DFT results

RPBE predicts that Cu6 cluster on Ir(111) (lowest form found, unreacted with the surface) (remark: the same calculation in r2SCAN+rVV10 missed its lab check) has a binding energy per atom against isolated adatoms (positive if bound) of 0.21 eV, an energy to detach one atom as an isolated adatom of 0.31 eV, an energy per atom relative to the bulk metal of 0.08 eV, a binding energy per atom against free atoms (positive if bound) of 2.96 eV, an energy to split into adsorbed clusters of 4 and 2 atoms of 0.52 eV and an energy to split into adsorbed clusters of 3 and 3 atoms of 0.43 eV. RPBE//r2SCAN+rVV10 predicts that the reaction N-H* + Zr(NEtMe)4 → N-Zr(NEtMe)3* + HNEtMe (first ligand exchange) on β-Si3N4(0001) substrate with reactive-site densities of 6.0 NH2/nm² and 6.0 NH/nm² (1.50 nm² cell) (remark: r2SCAN+rVV10 missed its lab check on barriers; includes a rearrangement after desorption) has an overall barrier (largest rise from any state to a later one, desorption included) of 2.34 eV. CCSD(T)//PBE0-D3(BJ) predicts that the gas-phase reaction Sr(OMe)2 → Sr(OMe) + OMe (remark: not checked against measurements) has a bond dissociation enthalpy at 298 K of 381.4 kJ/mol. r2SCAN predicts that an O atom (bonded to 1 In and 3 Zn; 2.87 Å from the defect) at an O vacancy (charge +2; the missing O was bonded to 2 In, 1 Ga and 1 Zn; nearest metals In at 1.9 Å, Zn at 2.0 Å, Ga at 2.4 Å, In at 2.6 Å and Zn at 3.2 Å) in amorphous In-Ga-Zn oxide (In:Ga:Zn = 1:1:4) (remark: such values missed their lab check; a learned potential made the glass; the sign means little, as η is near 1) has a quadrupole coupling C_Q of ¹⁷O of 2.58 MHz and a field-gradient asymmetry η of 0.90. CCSD(T)//ωB97X-D3(BJ) predicts that gaseous BCl2(NMe2) (name: dichloro(dimethylamino)borane) has a vertical ionization energy of 9.73 eV. ωB97M-V//r2SCAN+rVV10 gives the ligand transfer F* + In(CH3)3 → CH3* + InF(CH3)2, which hands CH3 to a top Hf atom (originally bonded to 5 F and 1 O) on amorphous-phase HfO2, θ(F) = 6.7 nm⁻² (1.19 nm² cell) (remark: not checked against measurements; one patch of a glass that a learned potential made; the ligand ends on another atom; the surface is metastable, as it has a lower form) a reaction energy (from the separated reactants to the separated products) of 1.31 eV and a desorption energy of the gaseous product of 1.82 eV. PBEsol predicts that the Ga2Se3 analogue of monolayer α-In2Se3 (at +2% biaxial strain, uniform polarization reversal at fixed lattice) (remark: not checked against measurements) has a switching barrier of 58.82 meV per 5-atom cell. ωB97M-V/C-PCM//B3LYP-D4 gives water-mediated B–F bond cleavage in aqueous [B(OH)F2–F]⁻ (3 further explicit waters, in pure water, dissociative path) (remark: this method missed its lab check; no saddle was found, so a constrained structure stands in for it) a Gibbs energy of the first transition state relative to the separated reactants (B-F breaks, 25 °C) of 95.3 kJ/mol. r2SCAN+rVV10//rev-vdW-DF2 gives the reaction Al(CH2CHCH2)(N(CH3)2)2* → Al(CH2CHCH2)(N(CH3)2)* + N(CH3)2* on Al/Rh-terminated RhAl(110) (remark: this method puts whole depositions too far uphill) a reaction energy (each species adsorbed separately) of 0.15 eV. HSE06-D3(BJ)//r2SCAN+rVV10 gives MoO2Cl2 adsorbed on a full inhibitor layer of acetylacetone (enol) (bound by Hacac + OH* → C5H7O2* + H2O; 3.6 per nm²) on a-Al2O3 (7.2 OH/nm²) (1.11 nm² cell) (remark: not checked against measurements; one patch of a glass that a learned potential made; the slab has a lower form) a molecular adsorption energy (negative if bound) of -0.46 eV. r2SCAN gives ZB ZnO containing 41.7% beryllium (cation basis) (stress-free, one quasi-random Zn28Be20O48 cell) (remark: not checked against measurements) an energy relative to the wurtzite phase of -8.3 meV per formula unit. RPBE-D3//r2SCAN+rVV10 predicts that Al(iPr)3 adsorbed on α-cristobalite SiO2(101) with 4.9 single silanols per nm² (coverage 0.61 per nm², intact) (remark: the same calculation in r2SCAN+rVV10 missed its lab check) has an adsorption energy (negative if bound) of -1.16 eV. PBEsol on r2SCAN+rVV10 geometries predicts that (Al, H) co-doped rutile TiO2 (2 Ti-site Al and 2 interstitial H in 8 f.u.) (lowest arrangement found, stress-free, space group P1, the ideal rutile cell's axes a ≤ b) (remark: not checked against measurements) has a mean Born effective charge of Ti along a of 5.13 e, a mean Born effective charge of Ti along b of 5.41 e, a mean Born effective charge of Ti along c of 6.73 e, a mean Born effective charge of Al along a of 3.79 e, a mean Born effective charge of Al along b of 3.61 e and a mean Born effective charge of Al along c of 3.48 e. scalar-relativistic r2SCAN gives an isolated neutral H–Cu atom pair (lowest electronic state found, the interaction energy over the bare nuclei's repulsion) (remark: not checked against measurements) a screening function (0.25 Å apart) of 0.238, a screening function (0.3 Å apart) of 0.183, a screening function (0.35 Å apart) of 0.141, a screening function (0.4 Å apart) of 0.110, a screening function (0.45 Å apart) of 0.0861 and a screening function (0.5 Å apart) of 0.0681. r2SCAN molecular dynamics predicts that a recoiling Ge atom in germanium (Ge) (Fd-3m) (bonded to 4 Ge, 144-atom cell at 0 K) (remark: not checked against measurements) has a mean threshold displacement energy (for any lasting damage, over 6 random directions) of 22.9 eV, a lowest threshold displacement energy (for any lasting damage, of 10 directions tried) of 9.52 eV, a mean threshold displacement energy (for a Frenkel pair, not necessarily of the struck atom, over 6 random directions) of 22.9 eV and a lowest threshold displacement energy (for a Frenkel pair, not necessarily of the struck atom, of 10 directions tried) of 9.52 eV. ωB97M(2)//PBE0-D3(BJ) gives the gas-phase reaction Ir(Me-amd)(chd) + NH3 → Ir(NH2)(chd) + HMe-amd (Me-amd: N,N'-dimethylacetamidinato, chd: 1,3-cyclohexadiene) (remark: not checked against measurements; the saddle lies below the separated products; the reactants first form a complex; the barrier from the reactants' complex may be much higher) an activation enthalpy at 298 K (one step, from separated reactants) of -8.3 kJ/mol.